crystal & symmetry & system & functional & remark & ¹⁷O isotropic hyperfine coupling constant [MHz] & ¹⁷O anisotropic HFCC A_aniso (A∥ = A_iso + 2A_aniso) [MHz] & eQV_zz/h at the ¹⁷O nucleus [MHz] & atomic spin population (Voronoi partitioning) [electrons] \\
\hline
alpha-Al2O3 & R-3c & Ga on Al's site next to Ga on Al's site, charge +1, spin 1/2, about C1 symmetry, nucleus: O with 4 Al at 1.89 to 2.08 Å, 2.42 Å from the atom with the most spin & DD-PBE0 on HSE06 geometries & - & -33.3 & -37.0 & -2.06 & 0.214 \\
m-hafnium oxide & - & complex of a Sn-for-Hf substitution and a Sr-for-Hf substitution (SnHf–SrHf), charge -1, spin 1/2, about C1 symmetry, nucleus: O with 1 O at 2.12 Å and 3 Hf at 2.14 to 2.19 Å, with the most spin & PBEsol on HSE06 geometries & this charge is never the stable one & -50.1 & -74.8 & -6.61 & 0.470 \\